Simulation summary

| crystal | symmetry | system | method | remark | result |
|---|---|---|---|---|---|
| gas-phase dissociation CuCl(C2Me2) → Cu(C2Me2) + Cl | - | C2Me2: 2-butyne | CCSD(T)//ωB97X-D3(BJ) | not checked against measurements | bond strength (BDE, 0 K) 5.16 eV |
| aqueous oxidation of the Si-H bond of Si-H on the dimer of a nine-atom cage cut from Si(100) and capped with H (a cluster model of silicon) by H2O2 with NH3 | - | 3 further explicit waters, etchant at 1 mol/L, its parts already together, multistep oxidation | ωB97M-V/SMD//B3LYP-D4 | this method missed its lab check; probably too high, as this functional overestimates saddles with a long O-O bond | gas-phase electronic contribution to the activation free energy at 25 °C 63.0 kJ/mol; continuum solvation component of the Gibbs free energy barrier at 25 °C -4.0 kJ/mol; ZPE contribution to ΔG‡ at 25 °C 1.3 kJ/mol; thermal contribution to the activation enthalpy (excluding zero-point energy) at 25 °C 1.4 kJ/mol; activation entropy term −TΔS‡ at 25 °C 55.5 kJ/mol |
| InGaZnO4 (amorphous) | - | Zn atom (neighbours O at 1.95, 1.96, 2.04 and 2.10 Å; nearest metal Zn at 2.89 Å; 2.23 Å from the defect) at an O vacancy (charge +2; the missing O was bonded to 1 In, 1 Ga and 2 Zn; nearest metals Zn at 2.2 Å, Zn at 2.4 Å, Ga at 2.5 Å, In at 2.6 Å and Ga at 3.5 Å) | LAK ΔSCF on r2SCAN geometries | not checked against measurements; a learned potential made the glass; without the cell's charged background, about 0.2 eV higher per unit of positive charge | Zn 2p XPS binding energy shift vs. the mean over Zn atoms in the defect-free film 0.54 eV |
| Mg diffusion along the Σ5 (310)[001] symmetric tilt grain boundary in fcc Cu | - | - | DFT-PBEsol | the same calculation in r2SCAN missed its lab check; may depend on the cell's width | Q along [001] (formation + migration) 1.67 eV; activation energy difference relative to bulk diffusion, along the easiest direction -0.20 eV; effective boundary activation energy with segregation, Q_gb + E_seg, minus the bulk activation energy (lowest-Q direction) -1.16 eV |
| gaseous 1,1-dimethylhydrazine (Me2NNH2) | - | N atom (bonded to 2 H and N), isolated molecule | CCSD(T) with a fixed core hole on r2SCAN+rVV10 geometries | - | N 1s BE shift from N with 3 bonded H neighbors in NH3 vapor 0.11 eV |
| diamond (C) | - | defect pair of a substitutional magnesium dopant and a substitutional nitrogen dopant, charge +1, spin 1, about C3v symmetry, nucleus: C with 4 C at 1.49 to 1.56 Å, 1.49 Å from the atom with the most spin, mean of 6 alike | DD-PBE0 on HSE06 geometries | - | ¹³C isotropic hyperfine parameter a_iso -6.28 MHz; ¹³C anisotropic hyperfine parameter b (A∥ = a + 2b) 1.36 MHz; Voronoi spin population of the atom 0.012 electrons |
| transition state for hydrolytic cleavage of the Ge-Si bond of the GeH(SiH3)(OH)-SiH3 cluster of SiGe under acid attack by H3O⁺ in water | - | 3 further explicit waters, etchant at 1 mol/L, direct path with no adduct; at this point: Ge-O forms, Ge-Si breaks and H transfer | B3LYP-D4/C-PCM | a structure keeps a stray imaginary mode | Ge-Si bond distance (bond to the leaving group) 3.420 Å; magnitude of the imaginary wavenumber 344 cm-1; length of the partially formed Ge-O bond 1.885 Å; bond angle between the attacking and departing groups 161 degrees |
| alpha-quartz SiO2 | P3221 | As on Si's site next to a vacancy of Si, in its lowest form at each charge | DFT-HSE06 | depends on the cell's size; not checked against measurements | Ω_rel for q = +1 with E_F at the valence-band maximum -33.5 Å3; relaxation volume for q = +1, E_F at the CBM -16.7 Å3 |